Simulation summary

AlAs₄BGa₂ (P3m1, no. 156) by r²SCAN -> softest optical mode frequency at q = 0 (negative if unstable) 55.58 cm⁻¹
Cu₄ScZn (F4̄3m, no. 216) by HISS -> calculated Eg 0.00 eV
BiSbSe₃ (Pmn2₁, no. 31) by r2SCAN+D3(BJ) -> a-axis length 4.052 Å, cell length b 12.06 Å, c-axis lattice parameter 11.52 Å, mass per unit volume 6.698 g/cm^3, nearest-neighbor distance averaged over all atoms 2.699 Å
SrMnCoAs2 (F222) by HSE06 -> net magnetization 0.60 Bohr magnetons per atom
MgBr2 (I-42d), on the lattice of MgCl2 by HSE06 -> calculated Eg 5.41 eV; vs experiment: unstrained MgBr2 (P-3m1): band gap 8.2 eV
Al₃As₃GaSb (R3m, no. 160) by HLE17 -> calculated Eg 0.92 eV
MoN₂Ti₂V (Imm2, no. 44), -3% [001] uniaxial strain, lateral dimensions fixed by PBEsol -> D(E) averaged from about 0.2 eV below to about 0.2 eV above EF 0.738 states/eV per atom, total energy per atom referenced to zero strain 8.935 meV atom⁻¹, stress along the uniaxial loading direction (positive for tension) -8.326 GPa
Au₃Cu₅ (Cmmm, no. 65) by r2SCAN+SOC -> volume per atom 13.8 Å3/atom